Computed values

Formula, Space group, Case, Functional, Remark, Result, experiment
monoclinic Ag2CdS2, P2_1/c, -, GGA-PBEsol, -, volume 19.7 Å³ per atom, -
CdSnAs2, Ama2, -, GAM, -, formation enthalpy -0.04 eV atom⁻¹, CdSnAs2 (I-42d): formation enthalpy = -60.7 kJ/mol
triclinic TaV5Nb, P-1, under 20 GPa, GGA-PBEsol, -, average DOS within approximately ±0.4 eV of the Fermi level 1.341 states/eV per atom, -
trigonal Cr2PdS6, P-31m, under 2 GPa, GGA-PBEsol, -, unit cell dimension a 5.792 Å; cell parameter along the c axis 4.888 Å; mass density 4.710 g cm⁻³; mean distance to the closest neighbouring atom 2.320 Å; avg. NN distance at the S site (3 neighbors) 2.339 Å, -
Sb4SSeTe4, -, two-dimensional crystal, HSE06@PBE, -, theoretical band gap 1.16 eV, -
Ga3Al2P2Sb3, I-4m2, -, GGA-PBEsol, -, lowest q = 0 optical phonon frequency ν_opt (minus sign if imaginary) 46.14 1/cm, -
cubic LiHfCoGe, F-43m, -, GGA-PBEsol, -, directionally averaged hole effective mass (harmonic mean) 1.177 m₀; polycrystalline shear modulus in the Voigt-Reuss-Hill approximation 89.67 GPa; Hill Young's modulus EH 224.2 GPa; elastic stiffness c11 242.7 GPa; elastic stiffness c12 102.9 GPa, -
cubic La2ScAlSe6, Fm-3m, -, r²SCAN, -, volume 25.0 Å³ per atom, -
tetragonal MnRh2Al, P4/mmm, -, EV93, -, magnetization M 1.03 μ_B/atom, -
Pb2ZnReO6, I4/m, -, WC, -, average DOS within approximately ±0.2 eV of the Fermi level 0.434 states/eV per atom; spin polarisation of the electronic states near the Fermi level 20.53 %; maximum site-projected spin moment 0.290 μ_B, -
AlGa4NP4, R3m, -1.5% biaxial strain in the (0001) plane, r²SCAN, -, strain energy Es 5.838 meV atom⁻¹; mean biaxial stress (tension positive) -3.502 GPa, -
NbCo6Ni5, Cmmm, -, GGA-PBEsol, -, volume 11.0 Å³ per atom, -
Cs4Mg2SnSi, Amm2, -, r²SCAN, -, unit cell dimension a 6.819 Å; b 11.99 Å; cell parameter along the c axis 8.855 Å; mass density 3.336 g cm⁻³; mean distance to the closest neighbouring atom 3.309 Å, -
tetragonal La6Sn3O2, I4/mmm, -, MACE-MPA-0 (machine-learned potential), -, volume 29.3 Å³ per atom, -
triclinic ordered NiBr0.5Cl1.5, P-1, ordered P-1 structure with 50% unlike-atom pairs, r²SCAN+rVV10, -, volume 20.9 Å³ per atom, -
monoclinic Ta3TeSe5, Cm, -, rVV10, -, volume 23.7 Å³ per atom, -
Pb5Ge6C, Pm, -, PET-OMAD-S (machine-learned potential), doubtful: it relaxed to a cell whose proportions differ from the given one's by over 8%, lowest q = 0 optical phonon frequency ν_opt (minus sign if imaginary) 19.48 1/cm, -
monoclinic Ta8Nb2Pd, C2/m, -, GGA-PBEsol, -, volume 17.3 Å³ per atom, -
Rh6CuNiAl4, I4/mmm, +1.2% biaxial strain in the (001) plane, GGA-PBEsol, -, magnetization M 0.12 μ_B/atom, -
monoclinic Cs2SrSnGeSe4, Cm, -, AM05, -, CBM effective mass 0.39 m₀, -
RuGaCl6, R-3, -, r²SCAN-L, doubtful: it includes the strain energy of another functional's geometry, formation enthalpy -0.88 eV atom⁻¹, -
monoclinic C16F8I2, P2_1/c, under 6 GPa, rVV10, -, directionally averaged hole effective mass (harmonic mean) 1.653 m₀, -
cubic Pd3Si, Pm-3m, -, GGA-PBEsol, -, bulk modulus 209 GPa, -
triclinic C4H20Cl6Ir2O6, P-1, under 4 GPa, r²SCAN+D3(BJ), doubtful, directionally averaged hole effective mass (harmonic mean) 4.584 m₀, -